[r2SCAN+rVV10] monoclinic SnGa2Tc (space group No. 14): energy above competing phases = -2 meV/atom
[r2SCAN+rVV10] orthorhombic Mn3Rb2S4 (space group No. 72): net magnetic moment = 0.0 μB/atom
[r²SCAN] ZrTi2 (space group P6/mmm), (0001) surface: surface energy = 2.0 J/m2
[r²SCAN] Ca2OBr2 (space group P21/m), (001) surface: surface energy = 0.1 J/m2
[r2SCAN+U] monoclinic Mo2MgO7 (space group No. 14): formation energy = -2.2 eV/atom
[r2SCANh] tetragonal CdK2GeSe4 (space group No. 121): static dielectric constant = 8
[r²SCAN] MoRuB4 (space group Pmma): shear modulus = 247 GPa, Young's modulus = 584 GPa
[an optimally tuned hybrid with spin-orbit coupling] Li7NbO6 (space group R3): calculated band gap = 6.5 eV